First-principles data

* K2CoCr4O14·2H2O (space group P-1): r²SCAN+U elastic constant C44 14.5 GPa, elastic constant C55 13.8 GPa, elastic constant C66 21.2 GPa, elastic constant C14 3.3 GPa, elastic constant C15 3.8 GPa, elastic constant C16 -0.4 GPa
* GaCuPdIr (space group F-43m): DFT-r2SCAN interband part of Im ε(ω) at a photon energy of 0.5 eV 21, interband part of Im ε(ω) at a photon energy of 0.75 eV 34, interband part of Im ε(ω) at a photon energy of 1 eV 29, interband part of Im ε(ω) at a photon energy of 1.25 eV 25, interband part of Im ε(ω) at a photon energy of 1.5 eV 26, interband part of Im ε(ω) at a photon energy of 2 eV 18
* MnAu2(CN)8·8H2O (space group P-1): r²SCAN+rVV10 shifted to the HSE06 gap RI (long-wavelength limit) 1.60, ε∞ 2.58, refractive index at 589 nm 1.63, optical anisotropy Δn in the long-wavelength limit 0.210, double refraction for 589 nm light 0.228, reciprocal dispersive power 37
* IrSr2Ba (space group Cm): r²SCAN+rVV10 mean net atomic charge of Ba from Bader analysis 0.80 e, mean net atomic charge of Sr from Bader analysis 0.75 e, mean net atomic charge of Ir from Bader analysis -2.30 e
* double perovskite NbLuBa2O6: DFT-r2SCAN Pugh ratio (K/G) 1.64, longitudinal sound velocity 6.23 km s⁻¹, transverse wave speed cT 3.61 km s⁻¹, mean acoustic wave velocity 4.01 km s⁻¹, Debye temperature θD 487 K, minimal lattice thermal conductivity (k_min) 1.2 W/(m K)
* Y3Ni2Si4 (space group C2/m): DFT-r2SCAN K0 111 GPa
* Mn3In2Sb3O14 (space group C2/m): r²SCAN+U V/N 12 Å³ per atom
* Ba2NiRhSn4 (space group Amm2): DFT-r2SCAN average interband ε₂ between 800 and 2500 nm 20
* FeNi3B2 (space group Fmm2): DFT-r2SCAN shear modulus μ 107 GPa, modulus of elasticity in tension 282 GPa, Poisson's ratio σ 0.32, density ρ 8.04 g/cc, bulk modulus B 256 GPa, universal elastic anisotropy index 0.15
* ordered HgTe0.5S0.5 (space group R3m): r²SCAN+rVV10 tellurium electric field gradient (Vzz) 12.6 ×10²¹ V/m², Te quadrupolar asymmetry parameter ηQ 0.00, sulfur electric field gradient (Vzz) -1.72 ×10²¹ V/m², S quadrupolar asymmetry parameter ηQ 0.00, abs(CQ) for S 2.88 MHz, highest zero-field quadrupole resonance frequency of the S nuclei 1.44 MHz
* CrGeTe3 (space group R-3): r²SCAN+rVV10 elastic constant C15 4.7 GPa
* InPt2Sr (space group Pmma): DFT-r2SCAN unscreened Drude plasma frequency ħω_p 4.84 eV, minimum principal-axis bare plasma energy ħω_p,min 4.21 eV, position of the lowest plasmon resonance 11.87 eV, localised surface plasmon Q factor (−ε1/ε2) for 633 nm light 0.49, solar absorptance of an opaque sample 38 %, visible light transmission (VLT) through a 10 nm film 34 %
* BeLi6O4 (space group P6_3mc): DFT-r2SCAN closest Be–O contact distance 1.63 angstrom, closest Li–O contact distance 1.93 angstrom
* Co7Mg4P6 (space group Im-3m): DFT-r2SCAN 400–700 nm absorption cross section per volume of a sphere in water in the small-particle limit 14 μm²/μm³, 700–1350 nm absorption cross section per volume of a sphere in water in the small-particle limit 3.4 μm²/μm³
* SnAl2Y2 (space group P4/mbm): DFT-r2SCAN maximum ρλ over the transport axes 33.3 ×10⁻¹⁶ Ω m²
* PtZn6Ga12 (space group R-3): DFT-r2SCAN Fermi-level DOS including spin-orbit effects 0.33 per eV per atom
* InYTe2 (space group C2/m): r²SCAN+rVV10 m* of holes at 11° from the normal to (100) 0.22 m0, m*h,b 0.55 m0, hole effective mass at 11° from the c axis 1.2 m0
* Pd7Ca3As4 (space group C2/m): DFT-r2SCAN unscreened Drude plasma frequency ħω_p 2.69 eV, minimum principal-axis bare plasma energy ħω_p,min 2.18 eV, position of the lowest plasmon resonance 14.00 eV, solar absorptance of an opaque sample 48 %, visible light transmission (VLT) through a 10 nm film 33 %, hyperbolic bandwidth 0.00 eV
* C5H5CoN7O2 (space group P2_1/c): r²SCAN+rVV10 closest O–H contact distance 0.97 angstrom, closest C–H contact distance 1.08 angstrom, shortest N–N distance 1.16 angstrom, closest O–N contact distance 1.32 angstrom, closest C–N contact distance 1.33 angstrom, closest Co–O contact distance 2.06 angstrom
* AlLiF4 (space group P2_1/c): DFT-r2SCAN calculated smallest direct gap 8.80 eV
* C3H15Mo3N3S4 (space group P-1): r²SCAN+rVV10 shifted to the HSE06 gap RI (long-wavelength limit) 2.66, ε∞ 7.08, refractive index at 589 nm 2.42, optical anisotropy Δn in the long-wavelength limit 0.041, double refraction for 589 nm light 0.043, direct absorption onset at α = 1 μm⁻¹ 1.15 eV
* ZrTiBi (space group Cmcm): DFT-r2SCAN μ_0M_s 0.17 T, spin polarization at the Fermi level 1 %
* ordered Zr1.5Ti0.5Cu (space group P4/mmm): DFT-r2SCAN 450 nm reflectance 50 %, 550 nm reflectance 56 %, 633 nm reflectance 60 %, 650 nm reflectance 61 %
* AgCuBa2As2 (space group P-6m2): r²SCAN+rVV10 Pugh ratio (K/G) 1.59, longitudinal sound velocity 4.05 km s⁻¹, transverse wave speed cT 2.37 km s⁻¹, mean acoustic wave velocity 2.63 km s⁻¹, Debye temperature θD 263 K, minimal lattice thermal conductivity (k_min) 0.56 W/(m K)